Simulation summary

When the reaction BuCCH → C6H9* + H* (by C-H scission, opening one of the surface's Si-O bonds; BuCCH = 1-hexyne) on model SiOCH: methylated a-SiO2, 2.8 Si-CH3 nm⁻², 1.4 OH nm⁻² (1.45 nm² cell) is calculated with ωB97M-V//r2SCAN+rVV10 (remark: r2SCAN+rVV10 missed its lab check on barriers; one patch of a glass that a learned potential made; the slab may have a lower form), the activation barrier (from the adsorbed state) is 2.73 eV and the transition-state energy (relative to the separated reactants) is 1.90 eV. When the etch step (*Si)2(*SiH)Si(NH2) + HF(g) + H2O(g) → (*Si)(*SiH)SiF(NH2) + *SiH + H2O(g) (HF breaking the Si-Si back bond, with H2O as the proton's relay) on silicon (100)-(2×1) surface whose dimers each carry one NH2 and one H, with NH2 always on the same side of the row (1.18 nm² cell) is calculated with transition-state theory on RPBE//r2SCAN+rVV10 (remark: r2SCAN+rVV10 missed its lab check on barriers), the log10 of the rate constant of crossing the barrier in s⁻¹ (from the adsorbed state, 25 °C) is -22.9, the log10 of the rate constant of crossing the barrier in s⁻¹ (from the adsorbed state, 250 °C) is -7.9 and the log10 of the rate constant of crossing the barrier in s⁻¹ (from the adsorbed state, 600 °C) is 0.1.